1. MnInCr4Se8 [#216]: r2SCAN mean vibrational wavenumber of the Mn sublattice 158 cm-1, mean vibrational wavenumber of the In sublattice 120 cm-1, mean vibrational wavenumber of the Cr sublattice 209 cm-1, mean vibrational wavenumber of the Se sublattice 148 cm-1
2. lautite (CuAsS) [Pnma]: r2SCAN mean vibrational wavenumber of the Cu sublattice 126 cm-1, mean vibrational wavenumber of the As sublattice 175 cm-1, mean vibrational wavenumber of the S sublattice 268 cm-1
3. CuZn2AlS4 [#121]: r2SCAN mean vibrational wavenumber of the Cu sublattice 114 cm-1, mean vibrational wavenumber of the Zn sublattice 149 cm-1, mean vibrational wavenumber of the Al sublattice 332 cm-1, mean vibrational wavenumber of the S sublattice 280 cm-1
4. tetragonal palladium difluoride: r2SCAN mean vibrational wavenumber of the Pd sublattice 166 cm-1, mean vibrational wavenumber of the F sublattice 272 cm-1
5. dicopper chloride trihydroxide [#11]: r²SCAN+rVV10 mean vibrational wavenumber of the Cu sublattice 197 cm-1, mean vibrational wavenumber of the O sublattice 468 cm-1, mean vibrational wavenumber of the H sublattice 1658 cm-1, mean vibrational wavenumber of the Cl sublattice 133 cm-1
6. bismuth oxyselenide [#15]: r²SCAN+rVV10 mean vibrational wavenumber of the Bi sublattice 91 cm-1, mean vibrational wavenumber of the O sublattice 337 cm-1, mean vibrational wavenumber of the Se sublattice 109 cm-1
7. CsCeCuS3 [Cmcm]: r²SCAN+rVV10 mean vibrational wavenumber of the Cs sublattice 62 cm-1, mean vibrational wavenumber of the Ce sublattice 133 cm-1, mean vibrational wavenumber of the Cu sublattice 124 cm-1, mean vibrational wavenumber of the S sublattice 227 cm-1
8. Cu3SbS4 [Pmn21]: r2SCAN mean vibrational frequency 186 cm-1, Debye temperature from the mean lattice vibrational frequency 357 K, largest frequency gap in the phonon band structure 78 cm-1, zero-point energy correction 34.6 meV/atom, cv at 298 K 0.417 J/g·K
9. Mo3Se4 [#148]: r2SCAN mean vibrational wavenumber of the Mo sublattice 187 cm-1, mean vibrational wavenumber of the Se sublattice 155 cm-1
10. Heusler Co2MnGa [Fm-3m]: r2SCAN mean vibrational wavenumber of the Co sublattice 215 cm-1, mean vibrational wavenumber of the Mn sublattice 235 cm-1, mean vibrational wavenumber of the Ga sublattice 196 cm-1
11. AgZnF4 [#14]: r2SCAN mean vibrational wavenumber of the Ag sublattice 146 cm-1, mean vibrational wavenumber of the Zn sublattice 184 cm-1, mean vibrational wavenumber of the F sublattice 265 cm-1
12. manganese(II) metasilicate clinopyroxene: r²SCAN+U mean vibrational wavenumber of the Mn sublattice 188 cm-1, mean vibrational wavenumber of the Si sublattice 583 cm-1, mean vibrational wavenumber of the O sublattice 496 cm-1